the post-reaction complex for the gas-phase ligand metathesis InCl$_3$ + SiH$_2$I$_2$ → InCl$_2$I + SiH$_2$ClI (singlet spin state) was studied in PW6B95-D3(BJ)//ωB97X-D3(BJ) (remark: not checked against measurements), where its relative enthalpy ΔH at 298 K (isolated reactants taken as zero) equals -82.1 kJ mol⁻¹.
an intermediate of the gas-phase ligand exchange Hf(N(CH3)2)4 + AlCl3 → Hf(N(CH3)2)3Cl + Al(N(CH3)2)Cl2 (spin multiplicity 1, containing both the breaking and the forming bonds) was studied in PBE0-D3(BJ)//ωB97X-D3(BJ) (remark: not checked against measurements), where its relative enthalpy ΔH at 298 K (isolated reactants taken as zero) equals -210.3 kJ mol⁻¹.
Within ωB97M-V//ωB97X-D3(BJ), the product complex of the gas-phase ligand exchange SiH2(CH3)(N(CH3)2) + Al(CH3)3 → SiH(CH3)2(N(CH3)2) + AlH(CH3)2 (singlet spin state) (remark: not checked against measurements) is found to have a relative enthalpy ΔH at 298 K (isolated reactants taken as zero) of -114.7 kJ mol⁻¹.
the product complex of the gas-phase silylation Sc(Me-amd)Cp2 + SiH4 → Sc(SiH3)Cp2 + HMe-amd (singlet; HMe-amd: N,N'-dimethylacetamidine, Me-amd: N,N'-dimethylacetamidinate) was studied in PBE0-D3(BJ)//ωB97X-D3(BJ) (remark: not checked against measurements), where its relative enthalpy ΔH at 298 K (isolated reactants taken as zero) equals 42.1 kJ mol⁻¹.
the product complex of the gas-phase ligand exchange MoO2(acac)2 + AlCl3 → MoO2(acac)Cl + Al(acac)Cl2 (singlet; acac: acetylacetonate) was studied in r2SCAN-D4//ωB97X-D3(BJ) (remark: not checked against measurements), where its relative enthalpy ΔH at 298 K (isolated reactants taken as zero) equals -197.9 kJ mol⁻¹.
the reactant complex of the gas-phase protolysis SiH(N(CH3)2)3 + HCOOH → SiH(N(CH3)2)2(OCHO) + HN(CH3)2 (singlet spin state) was studied in PBE0-D3(BJ)//ωB97X-D3(BJ) (remark: not checked against measurements), where its relative enthalpy ΔH at 298 K (isolated reactants taken as zero) equals -42.5 kJ mol⁻¹.
an intermediate in the gas-phase ligand-exchange reaction SnCl$_2$ + Al(C$_2$H$_5$)$_3$ → Sn(C$_2$H$_5$)Cl + Al(C$_2$H$_5$)$_2$Cl (spin multiplicity 1, containing both the breaking and the forming bonds) was studied in PBE0-D3(BJ)//ωB97X-D3(BJ) (remark: not checked against measurements), where its relative enthalpy ΔH at 298 K (isolated reactants taken as zero) equals -96.8 kJ mol⁻¹.
Within PBE0-D3(BJ)//ωB97X-D3(BJ), the gas-phase adduct of WCl$_5$ with H$_2$O$_2$ preceding protonolysis to W(OOH)Cl$_4$ and HCl (2S+1 = 2) (remark: not checked against measurements; strong spin-orbit coupling is left out) is found to have a relative enthalpy ΔH at 298 K (isolated reactants taken as zero) of -58.9 kJ mol⁻¹.
Within PW6B95-D3(BJ)//ωB97X-D3(BJ), the post-reaction complex for the gas-phase ligand metathesis Ni(CH$_2$CHCH$_2$)$_2$ + SiCl(CH$_3$)$_3$ → Ni(CH$_2$CHCH$_2$)Cl + Si(CH$_2$CHCH$_2$)(CH$_3$)$_3$ (singlet spin state) (remark: not checked against measurements) is found to have a relative enthalpy ΔH at 298 K (isolated reactants taken as zero) of -5.4 kJ mol⁻¹.
an intermediate of the gas-phase reaction Hf(N(CH3)2)3Cp + Si(NH2)4 → Hf(N(CH3)2)2(NH2)Cp + Si(NH2)3(N(CH3)2) (singlet, with both the old and the new bonds; second reactant: a molecular model of an amino group; surface modeled: silicon nitride) was studied in ωB97M-V//ωB97X-D3(BJ) (remark: not checked against measurements), where its relative enthalpy ΔH at 298 K (isolated reactants taken as zero) equals -45.9 kJ mol⁻¹.
an intermediate of the gas-phase ligand exchange Cu(acac)2 + Al(C2H5)3 → Cu(C2H5)(acac) + Al(C2H5)2(acac) (doublet, with both the old and the new bonds; acac: acetylacetonate) was studied in PBE0-D3(BJ)//ωB97X-D3(BJ) (remark: not checked against measurements), where its relative enthalpy ΔH at 298 K (isolated reactants taken as zero) equals -86.0 kJ mol⁻¹.
an intermediate of the gas-phase ligand exchange Cu(P(CH3)3)Cp + AlCl3 → Cu(P(CH3)3)Cl + AlCpCl2 (spin multiplicity 1, containing both the breaking and the forming bonds) was studied in PW6B95-D3(BJ)//ωB97X-D3(BJ) (remark: not checked against measurements), where its relative enthalpy ΔH at 298 K (isolated reactants taken as zero) equals -141.6 kJ mol⁻¹.